| crystal | case | theory | remark | PE vs. resting slab + distant projectile [eV] |
|---|---|---|---|---|
| clean (100) surface of tungsten | one impact of a neutral 15 eV He atom, incident along the normal, on a line that passes 0.53 Å from W at the top and 1.73 Å from W 1.5 Å below the top, slab at 0 K, at the moment of the greatest force on the projectile | RPBE on r2SCAN geometries | not checked against measurements; one trajectory, not a mean | 12.46 |
| clean (111) surface of platinum | one impact of a neutral 6.8 eV Xe atom, incidence angle 30° from the surface normal, impact parameters 1.00 and 1.90 Å to two top-layer Pt atoms, slab at 0 K, at peak force on the projectile | r2SCAN+rVV10 on r2SCAN geometries | not checked against measurements; one trajectory, not a mean | 3.50 |
| bare monoclinic HfO2(-111) | one impact of a neutral 50 eV Ar atom, incident along the normal, on a line that passes 0.83 Å from O 1.0 Å below the top and 1.46 Å from Hf 1.5 Å below the top, slab at 0 K, at the moment of the greatest force on the projectile | PBEsol on r2SCAN geometries | not checked against measurements; one trajectory, not a mean | 21.42 |
| amorphous SiO2 with free OH at a surface density of 1.4 groups/nm² | one impact of a neutral 5 eV H atom, incident along the normal, on a line that passes 0.34 Å from O 0.6 Å below the top and 1.46 Å from Si 1.2 Å below the top, slab at 0 K, at the moment of the greatest force on the projectile | PBEsol on r2SCAN geometries | not checked against measurements; one trajectory, not a mean; a learned potential made the glass | 3.53 |